Calculated properties

MnCoO4 [Pmc2_1] | r2SCAN+U+rVV10 and HSE06 | single-crystal elastic constant C11 356 GPa | single-crystal elastic constant C12 83.9 GPa | single-crystal elastic constant C13 21.8 GPa | single-crystal elastic constant C22 346 GPa | single-crystal elastic constant C23 20.9 GPa | single-crystal elastic constant C33 48.3 GPa
CuIn5S8 [F-43m] | r²SCAN | single-crystal elastic constant C11 98.0 GPa | single-crystal elastic constant C12 66.1 GPa | single-crystal elastic constant C44 42.6 GPa